- Cu<sub>2</sub>MnNi [I-4m2]: PET-OMat-S (machine-learned potential) softest optical mode frequency at q = 0 (negative if unstable) 175.8 cm^-1
- MoN<sub>3</sub>Ta<sub>2</sub> [Pmc2<sub>1</sub>]: PET-MAD-S 1.6 (machine-learned potential) softest optical mode frequency at q = 0 (negative if unstable) 88.03 cm^-1
- CdPb<sub>5</sub>S<sub>6</sub> [P-3m1]: DFT (PBEsol) softest optical mode frequency at q = 0 (negative if unstable) 30.36 cm^-1
- SrCa2Zn2Si2 [R-3m]: DFT (PBEsol) softest optical mode frequency at q = 0 (negative if unstable) 60.38 cm^-1
- Nb<sub>2</sub>ScSi<sub>2</sub> [P4/mbm]: SevenNet-l3i5 (machine-learned potential) softest optical mode frequency at q = 0 (negative if unstable) 127.3 cm^-1
- VPd [P4/nmm]: MEAM (force field) (remark: doubtful: it relaxed to a cell whose proportions differ from the given one's by over 8%) softest optical mode frequency at q = 0 (negative if unstable) 160.5 cm^-1
- silver aluminum telluride (AgAlTe<sub>2</sub>) [Pmn2<sub>1</sub>]: DFT (PBEsol) softest optical mode frequency at q = 0 (negative if unstable) 22.33 cm^-1
- Co<sub>2</sub>Ir [P-6m2]: SevenNet-l3i5 (machine-learned potential) (remark: not the ground state) softest optical mode frequency at q = 0 (negative if unstable) 46.71 cm^-1
- MoTa<sub>3</sub>W<sub>2</sub> [P3m1]: EAM (force field) softest optical mode frequency at q = 0 (negative if unstable) 113.5 cm^-1
- Au<sub>6</sub>Hf<sub>2</sub>Ru [C2/m]: DFT (PBEsol) softest optical mode frequency at q = 0 (negative if unstable) 71.16 cm^-1
- CaLa<sub>5</sub> [P4/mmm]: DFT (PBEsol) softest optical mode frequency at q = 0 (negative if unstable) 34.68 cm^-1
- Nb4Sn3 [I4/mmm]: PET-OMat-S (machine-learned potential) softest optical mode frequency at q = 0 (negative if unstable) 67.29 cm^-1